Computed values

pristine Cu(111), ordered monolayer of the carboxylic acid C7HF5O2 (R-COOH → RCOO* + ½ H2, R = pentafluorophenyl) by BEEF-vdW on rev-vdW-DF2 geometries (remark: this kind of calculation missed its lab check) → most favourable monolayer density in terms of energy per molecule (of 2.6, 3.04 and 3.64) 3.64 molecules/nm²
bare monoclinic HfO2(-111), ordered monolayer of the carboxylic acid C13H23F3O2 (R-COOH → RCOO* + H*, R = 12,12,12-trifluorododecyl, H* on a surface anion) by rev-vdW-DF2 (remark: this kind of calculation missed its lab check) → surface coverage giving the lowest energy per molecule, out of 2.29 and 4.58 2.29 molecules/nm²